Formula	Symmetry	Case	Theory	Aluminum-27 nuclear quadrupole coupling eQV_zz/h [MHz]	Atomic spin population (Voronoi partitioning) [electrons]
aluminum nitride AlN	-	O–Zn defect pair (O_N–Zn_Al), charge +1, spin 1/2, about Cs symmetry, nucleus: Al with 4 N at 1.87 to 1.91 Å, 1.91 Å from the atom with the most spin	PBEsol on HSE06 geometries	3.20	0.003
alpha-Al2O3	-	C–Si defect pair (C_O–Si_Al), charge +2, spin 1/2, about C1 symmetry, nucleus: Al with 6 O at 1.83 to 2.01 Å, 2.95 Å from the atom with the most spin	PBEsol on HSE06 geometries	5.55	0.007
β-Ga2O3	C2/m	Al on Ga's site next to Mg on Ga's site, charge +1, spin 1, on the Ga site with 6 O at a mean 2.00 Å and the Ga site with 6 O at a mean 2.00 Å, about C1 symmetry, nucleus: Al with 6 O at 1.88 to 2.00 Å, part of the defect, 4.9 Å from the atom with the most spin	PBEsol on HSE06 geometries	3.08	-0.005